Computed values

compound	symmetry	case	theory	result
khatyrkite (CuAl2)	-	(101) face, 11.3 Å thick film	PBEsol	specific surface energy 1.3 J/m²
Mo2SSeTe2	P3m1, no. 156	Ta on the Mo site (next to 3 S and 3 Te), on 1 of 8 sublattice sites	rev-vdW-DF2	a-axis length 3.412 Å; c 13.13 Å; mean distance between the dopant and its 6 nearest neighbours 2.615 Å; atomic volume change ΔΩ/Ω0 0.605 %